With r2SCAN+rVV10, we obtain for a neutral Te atom on As's site in clean InAs(110) (1.57 nm² cell) a Bader charge of the Te atom (in the top atomic layer) of -0.62 e, a Bader charge of the Te atom (in the second atomic layer) of -0.66 e, a Bader charge of the Te atom (in the third atomic layer) of -0.68 e, a Bader charge of the Te atom (in the fourth atomic layer) of -0.67 e and a Bader charge of the Te atom (in the sixth atomic layer) of -0.67 e.